Computed values

formula  space group  system  method  remark  ionization potential [eV]  measured
Bi2InSbTe6  -  sheet  r2SCAN  doubtful  5.25  -
(11-20)-oriented ordered Al<sub>0.5</sub>Ga<sub>0.5</sub>P surface  #156  t<sub>film</sub> = 7.8 Å  HSE06@PBE  -  6.15  -
(110)-oriented Cs<sub>3</sub>BrI<sub>2</sub> surface  #123  t<sub>film</sub> = 12.5 Å  RPBE  -  4.97  -
monoclinic NaOH  P21/m  (010) surface, 8.4 Å film  r2SCAN  -  4.44  -
Pb2SnSe3  P-3m1  (11-20) surface, 8.6 Å film  r2SCAN  -  4.53  -
(11-20)-oriented Al<sub>2</sub>GaPAs<sub>2</sub> surface  #156  t<sub>film</sub> = 5.9 Å  SCAN  -  5.60  -
thortveitite (Sc2Si2O7)  C2/m  (110) surface, 10.1 Å film  AM05  -  7.07  -
(001)-oriented bismuth orthoarsenate surface  #88  t<sub>film</sub> = 8.7 Å  LAK  -  7.62  -
ScGaN2  P3m1  (11-20) surface, 6.8 Å film  HSE06  -  5.10  -
W2MoTeS2Se3  -  sheet  HSE03  doubtful  5.67  -
(110)-oriented silicon(IV) oxide surface  #82  t<sub>film</sub> = 18.8 Å  PBE0@PBE  -  9.92  SiO2 (amorphous): ionisation energy = 9.4 eV
Ga4 S2 Se1 Te1  -  isolated sheet  PBE0+D3(BJ)-ATM  doubtful  6.25  -
(11-20)-oriented ordered Ga<sub>0.5</sub>Al<sub>0.5</sub>N surface  #156  t<sub>film</sub> = 9.4 Å  PBEsol  -  5.87  -
ordered Hf<sub>0.5</sub>Zr<sub>0.5</sub>Se<sub>2</sub>  #12  two-dimensional (2D) nanosheet, thickness of 2 layers  r²SCAN+rVV10  -  5.93  -
2H-molybdenum(IV) telluride  #194  two-dimensional (2D) nanosheet, thickness of 2 layers  r²SCAN+rVV10  -  5.01  MoTe2 (P63/mmc): ionisation energy = 4.9 eV ((0001) face, photoemission)
GeBi<sub>2</sub>S<sub>2</sub>Te<sub>2</sub>  #160  two-dimensional (2D) nanosheet, number of layers: 1  PBE  doubtful  6.03  -